Simulation summary

[r2SCAN] molybdenum atom in place of aluminum at the Σ5 [001](310) symmetric tilt grain boundary in L12 Al3Sc, substituting for Al 3.3 Å from the boundary plane, one solute atom per 1.06 nm² (remark: not checked against measurements): segregation energy relative to a substitutional site in bulk Al3Sc (negative = favorable segregation) = -0.38 eV
[PBEsol] tungsten substituted for aluminum at the coincidence-site-lattice (CSL) interface of Al3Sc(111) and Ti(0001), one solute atom per 0.87 nm², matched at 1:4 surface cells, rotated by 0°, Ti strained by -1.6% and -1.6% (remark: not checked against measurements; an idealized interface, with no sites tried inside the Ti): lowest segregation energy, referenced to a substitutional site in bulk Al3Sc (negative values favour segregation) = -0.08 eV
[r²SCAN+rVV10] Mn substituting for Sc at the coincidence interface of Al3Sc(111) with two sheets of graphene, substituting on the most compressed Sc site, one solute atom per 0.87 nm², matched at 3:16 surface cells, rotated by 30°, graphene strained by 1.8% and 1.8% (remark: not checked against measurements; an idealized interface, with no sites tried inside the graphene): segregation energy relative to a substitutional site in bulk Al3Sc (negative = favorable segregation) = -0.39 eV